First-principles data

Y9AgPd5Cu3 (space group Cm), close pair | r2SCAN | minimum distance between the two silver atoms 3.431 Å
FeIr3Ag2Rh10 (space group Pmm2), close pair | r2SCAN | minimum distance between the two silver atoms 2.726 Å
Zn6AgTi7O21 (space group P1), middle pair | r2SCAN | minimum distance between the two silver atoms 4.987 Å